Simulation summary

formula  space group  system  method  remark  result
Gd2O2Se  P-3m1  (11-20) surface, 7.7 Å film  PBEsol  -  γ$_{surf}$ 1.04 J/m²
ordered Mo$_{0.75}$W$_{0.25}$Te$_{2}$  -  nanosheet  LDA  -  EA 3.89 eV
NiCuS$_{2}$  P3m1, no. 156  platinum-on-nickel substitution (site 3 of 3), 1/9 substitution  PBEsol  -  cell length a 3.604 Å; c-axis length 16.41 Å; mean dopant-site bond length (CN = 3) 2.332 Å; volume change per atom 1.088 %
Al2PAs  P-4m2  -  PBE  -  calculated largest spacing between adjacent energy levels near the Fermi level 1.265 eV; calculated gap between the highest occupied and lowest unoccupied levels 1.265 eV
Al$_{3}$Ga$_{2}$YN$_{6}$  Cm, no. 8  neutral antisite gallium on the aluminum sublattice (site 1 of 3), 36-atom simulation cell, with respect to the elemental phases  MACE-MPA-0 (machine-learned potential)  -  defect formation enthalpy ΔH$_{f}$ 1.90 eV
ordered WS$_{0.5}$Se$_{1.5}$  C2/m, no. 12  nanosheet, number of layers: 1  LDA  doubtful  EA 3.66 eV
disodium tellurite (Na$_{2}$TeO$_{3}$)  Pma2, no. 28  (100)-oriented surface, 5.3 Å thick film  r²SCAN  -  calculated band gap E$_{g}$ 3.13 eV
NiFe$_{3}$AsP  Pmn2$_{1}$, no. 31  -  MACE-MPA-0 (machine-learned potential)  -  E$_{form}$ -0.31 eV per atom
wilkmanite (trinickel tetraselenide)  -  (001)-oriented surface, 15.8 Å thick film  SevenNet-l3i5 (machine-learned potential)  -  γ$_{surf}$ 0.66 J/m²
AlMo$_{2}$Li$_{3}$O$_{6}$  C2/m, no. 12  -  PET-OMat-S (machine-learned potential)  -  polycrystalline shear modulus in the Voigt-Reuss-Hill approximation 57.89 GPa; Hill-averaged Young's modulus 143.8 GPa
MgSiO3  C2/m  neutral Si vacancy, 30-atom cell  PBEsol  -  largest local spin magnetic moment μ$_{spin}$ 0.263 Bohr magnetons
Ga$_{4}$Ni$_{3}$  C2/m, no. 12  (001)-oriented surface, 9.1 Å thick film  PBEsol  -  γ$_{surf}$ 1.34 J/m²